DFT results

the gas-phase reaction HfI4 + SiCl(OSiH3)3 → HfClI3 + SiI(OSiH3)3, second reactant: a molecular model of a chloride; surface modeled: silica
functional: transition-state theory with Eckart tunneling on PBE0-D3(BJ)//ωB97X-D3(BJ)
remark: not checked against measurements; another of the model's groups binds in the highest saddle, which may lie too low
base-10 logarithm of the limiting high-pressure rate constant k∞ in cm³ molecule⁻¹ s⁻¹ at 100 °C: -26.1
base-10 logarithm of the limiting high-pressure rate constant k∞ in cm³ molecule⁻¹ s⁻¹ at 200 °C: -24.2
base-10 logarithm of the limiting high-pressure rate constant k∞ in cm³ molecule⁻¹ s⁻¹ at 300 °C: -22.9
base-10 logarithm of the limiting high-pressure rate constant k∞ in cm³ molecule⁻¹ s⁻¹ at 400 °C: -22.0

dissociation of adsorbed H2 into 2 adsorbed H atoms on Mo(111)
functional: harmonic transition-state theory on r²SCAN+rVV10//rev-vdW-DF2
remark: the same calculation in rev-vdW-DF2 missed its lab check on barriers
log10 k_fwd (s⁻¹) at 200 °C: 12.9
log10 k_fwd (s⁻¹) at 300 °C: 12.9
log10 k_fwd (s⁻¹) at 400 °C: 12.9
common logarithm of the rate constant of the back reaction in s⁻¹ per site, at 300 °C and unit coverages: 3.6
log10 γ at 300 °C, γ = reaction probability per gas-surface collision: -0.1

a free-standing (101) film of 3 cation layers cut from non-polar orthorhombic (Pbcn) Hf0.5Zr0.5O2, indexed on a 4.9 × 5.7 × 5.2 Å cell, Hf and Zr in alternate planes, bare
functional: one-shot HSE06 on r²SCAN+rVV10 orbitals and geometries
remark: not checked against measurements; the film left that phase as it relaxed, and what it became depends on the search
surface excess energy per unit area relative to the parent crystal, averaged over both sides: 1.197 J m-2
energy measured from that of the bulk P21/c monoclinic structure: 1101.3 meV per cation

bare Mo(110) against amorphous Si3N4 having 4.3 NH2 and 4.3 NH sites per nm², initial uptake of bis(tert-butylimido)bis(dimethylamido)molybdenum after the inhibitor butanal (100 Pa; a full layer wherever it stays), under 10 Pa of precursor
functional: transition-state theory on r²SCAN+rVV10 (no better than guessing on published processes)
remark: this method missed its lab check on sticking probabilities; first steps on ideal surfaces, not a film's selectivity; one patch of a glass that a learned potential made; the slab has a lower form; this approach missed its lab check on selectivity; uptake on Mo(110) may be too low
log10[uptake rate on Mo(110) / uptake rate on Si3N4] at 150 °C: -62.1
log10[uptake rate on Mo(110) / uptake rate on Si3N4] at 250 °C: -50.7
log10[uptake rate on Mo(110) / uptake rate on Si3N4] at 350 °C: -42.9

an isolated pair of neutral P and Sb atoms, lowest electronic state found, classical scattering by the repulsive part of the potential, by centre-of-mass energy
functional: scalar-relativistic MP2
remark: not checked against measurements; less sure, as one determinant describes the pair poorly; the basis may hold a barely bound electron too tightly
transport cross section at 3000 eV: 0.616 Å²

amorphous organosilicate dielectric (SiCOH) with a CH2 bridge fraction of 0.25 (model composition Si32C16O48H32), one HCl molecule, at one supercell's bottleneck, with a closest H–O contact of 1.93 Å and its centre 1.45 Å from the nearest atom of the empty host
functional: PBE0-D3(BJ) on r²SCAN+rVV10 geometries
remark: not checked against measurements; the glass is a bond-switching model; what the saddle joins is unconfirmed; a lower path may be missing; the top is approximate, as no saddle converged
permeation activation energy EP (maximum along the most favorable pathway through the glass, measured from the free gas): 0.47 eV
migration energy Em (deepest site to the peak of the lowest-barrier path across the glass): 1.01 eV

one added water molecule (whole or as two hydroxyls) in amorphous In-Ga oxide (In:Ga = 1:2), at a site beside a void where it rests at charge 0 as two hydroxyls, with O bonded to In at 2.12 Å, In at 2.17 Å, and O bonded to Ga at 1.93 Å, In at 2.19 Å
functional: r²SCAN
remark: a learned potential made the glass; not checked against measurements, and a related check on crystals missed; one site in one model
energy of the dissociated state (two OH groups) relative to the molecular state: -0.09 eV

gas-phase reaction WO2(NMe2)2 → WO2H(NMe2) + MeN=CH2
functional: PBE0-D3(BJ)
remark: not checked against measurements
one-step activation enthalpy at 298 K: 215.2 kJ mol⁻¹
Δ‡S (one step, 298 K, 1 bar): -6 J/(mol K)